Simulation summary

| Formula | Symmetry | Method | Result | experimental value |
|---|---|---|---|---|
| TlF | I-43d | r2SCAN+rVV10 | D$_{calc}$ 7.34 g cm⁻³; cohesive energy 3.32 eV atom⁻¹ | TlF (Pbcm): density 8.23 g/cm³ (277 K), cohesive energy 582 kJ/mol (heats of formation) |
| Rb$_{2}$TlVO$_{4}$ | Imm2, no. 44 | r²SCAN | D$_{calc}$ 5.01 g cm⁻³; ΔE vs. competing phases -20 meV/atom; cohesive energy 4.59 eV atom⁻¹ | - |
| La$_{3}$RuTl | Pm$\bar{3}$m, no. 221 | r²SCAN | D$_{calc}$ 7.38 g cm⁻³; ΔE vs. competing phases 13 meV/atom; cohesive energy 4.41 eV atom⁻¹; N(E$_{F}$) 0.94 per eV per atom | - |
| KCrTe$_{2}$ | Fd$\bar{3}$m, no. 227 | r²SCAN | D$_{calc}$ 4.92 g cm⁻³; ΔE vs. competing phases 69 meV/atom; cohesive energy 2.97 eV atom⁻¹ | - |
| AgMnCl$_{3}$ | P6$_{3}$22, no. 182 | r2SCAN+rVV10 | D$_{calc}$ 4.23 g cm⁻³; ΔE vs. competing phases 36 meV/atom; cohesive energy 3.35 eV atom⁻¹ | - |
| Na$_{3}$TaSe$_{2}$S$_{2}$ | Fmm2, no. 42 | r2SCAN+rVV10 | D$_{calc}$ 4.08 g cm⁻³; ΔE vs. competing phases 16 meV/atom; cohesive energy 4.15 eV atom⁻¹ | - |
| Gd$_{6}$PdGa$_{3}$ | Immm, no. 71 | r²SCAN | D$_{calc}$ 8.13 g cm⁻³; ΔE vs. competing phases 40 meV/atom; cohesive energy 4.25 eV atom⁻¹; N(E$_{F}$) 0.79 per eV per atom | - |
| NaSc2VSe4 | P2/m, monoclinic | r2SCAN+rVV10 | D$_{calc}$ 4.84 g cm⁻³; ΔE vs. competing phases 92 meV/atom; cohesive energy 4.75 eV atom⁻¹; N(E$_{F}$) 0.26 per eV per atom | - |
| Ho5Tl3 | I4/mcm | r²SCAN | D$_{calc}$ 10.57 g cm⁻³; ΔE vs. competing phases 29 meV/atom; N(E$_{F}$) 0.46 per eV per atom | - |
| ThMn2Al2 | I4/mmm | r²SCAN | D$_{calc}$ 6.74 g cm⁻³; cohesive energy 4.17 eV atom⁻¹; N(E$_{F}$) 0.51 per eV per atom | - |
| LaAcS$_{3}$ | Pnma, no. 62 | r2SCAN+rVV10 | D$_{calc}$ 5.84 g cm⁻³; ΔE vs. competing phases -7 meV/atom; cohesive energy 6.01 eV atom⁻¹ | - |
| BaMgTe$_{2}$ | R$\bar{3}$m, no. 166 | GGA-PBE | D$_{calc}$ 4.99 g cm⁻³; ΔE vs. competing phases 100 meV/atom; cohesive energy 3.30 eV atom⁻¹ | - |
| CaAl$_{2}$P$_{2}$ | P6$_{3}$/mmc, no. 194 | r²SCAN | D$_{calc}$ 2.43 g cm⁻³; ΔE vs. competing phases 25 meV/atom; cohesive energy 4.10 eV atom⁻¹ | - |
| Ca$_{2}$Ir$_{2}$B | C2/c, no. 15 | r²SCAN | D$_{calc}$ 8.76 g cm⁻³; cohesive energy 5.41 eV atom⁻¹; N(E$_{F}$) 0.251 per eV per atom | - |
| MnCrO$_{2}$(OH)$_{2}$ | P1, no. 1 | r2SCAN+U | D$_{calc}$ 4.47 g cm⁻³ | - |
| TlCo$_{2}$Cl$_{6}$ | P$\bar{3}$1m, no. 162 | r2SCAN+U | D$_{calc}$ 4.14 g cm⁻³; ΔE vs. competing phases 76 meV/atom; N(E$_{F}$) 0.23 per eV per atom | - |